unsupported 8-cation-layer (011) slab cleaved from ferroelectric o-ZrO2 (Pca21), polar axis ∥ c, 1×2 cell (76 Å²), OH⁻ adsorption on the (+) face and H⁺ adsorption on the (−) face, 3 each per cell by PBEsol on r²SCAN+rVV10 geometries (remark: not checked against measurements) => polymorph energy of the bulk from which the slab was cut, measured from the monoclinic (P21/c) bulk 52.3 meV per cation
a free-standing (111) film of 5 cation layers cut from rhombohedral (R3) HfO2, indexed on a 5.1 × 5.1 × 5.1 Å cell, with 4 H2O taken up on each face per 44 Å² cell, faces named by its polarization as cut by LDA on r²SCAN+rVV10 geometries (remark: not checked against measurements) => polymorph energy of the bulk from which the slab was cut, measured from the monoclinic (P21/c) bulk 182.9 meV per cation
unsupported 2-cation-layer (001) slab cleaved from ferroelectric o-Hf0.5Zr0.5O2 (Pca21), polar axis c, Hf and Zr in alternate planes, 1×2 cell, with 1 × (O²⁻ added on the positive face and O²⁻ taken off on the negative face) per 53 Å² cell, faces named by its polarization as cut by PBEsol on r²SCAN+rVV10 geometries (remark: not checked against measurements) => polymorph energy of the bulk from which the slab was cut, measured from the monoclinic (P21/c) bulk 55.8 meV per cation